Calculated properties

We ran PBEsol on r2SCAN+rVV10 geometries on a vacuum-separated Hf<sub>0.5</sub>Zr<sub>0.5</sub>O<sub>2</sub> (001) slab containing 6 cation planes and constructed from the non-centrosymmetric orthorhombic structure (space group Pca2_1) (polar axis c, Hf and Zr in alternating planes, 1×2 cell, with 2 OH⁻ on the positive face and 2 H⁺ on the negative face, doped with 2 Ga for Hf and 1 O vacancy per 53 Å² cell, dopants in the outermost cation layer at the negative face) (remark: not checked against measurements; includes a lasting rearrangement of the host; sensitive to the arrangement of H) and found that its doping-induced change in the vacuum level difference (positive polar surface minus negative polar surface) is 0.02 eV.
When the gas-phase ion-pair formation e⁻ + InCl(NEt2) → In(NEt2)⁺ + Cl⁻ + e⁻ is calculated with CCSD(T)//ωB97X-D3(BJ) (remark: not checked against measurements), the E<sub>th</sub> (thermochemical, 0 K) is 5.65 eV.
When heavily doped CdTe (F-43m) with 3.12% substitution of Te by I ([I] = 4.5×10²⁰ cm⁻³) (ordered doping with neutral centers, lattice parameters constrained to undoped r2SCAN+rVV10 values, excluding spin-orbit coupling) is calculated with TASK on r2SCAN geometries (remark: not checked against measurements; the sampled k-points may miss some valleys), the E<sub>F</sub> − E<sub>C</sub> (undoped host with the same number of electrons in jellium) is 0.888 eV.
When one HCl molecule in amorphous SiO2 of ordinary density, built by bond switching (at one cell's bottleneck, in a ring of 9 Si and 9 O atoms, centred 1.92 Å from the nearest atom of the undisturbed glass, closest contact H to O 2.20 Å) is calculated with transition-state theory on r2SCAN+rVV10 (remark: not checked against measurements; the glass is a bond-switching model; uncertain by an order of magnitude or more; a real film may be far more permeable), the common logarithm of that cell's permeation coefficient in mol/(m s Pa) for a dilute gas at 200 °C is -29.9, the common logarithm of that cell's permeation coefficient in mol/(m s Pa) for a dilute gas at 400 °C is -25.5 and the common logarithm of that cell's permeation coefficient in mol/(m s Pa) for a dilute gas at 900 °C is -20.9.